{"compound": "trigonal AlPd4ZnZr2", "space_group": "P-3m1, #164", "method": "BEEF-vdW", "average volume per atom [Å³ per atom]": 18}
{"compound": "cubic Ba2LuO6Sb", "space_group": "Fm-3m, #225", "method": "r2SCAN-L", "average volume per atom [Å³ per atom]": 15}
{"compound": "tetragonal Al7GaSr2", "space_group": "P-4m2, #115", "method": "SevenNet-0 (machine-learned potential)", "average volume per atom [Å³ per atom]": 22}
{"compound": "orthorhombic CuMo4Pt3", "space_group": "Amm2, #38", "method": "HSE06 hybrid DFT", "average volume per atom [Å³ per atom]": 15}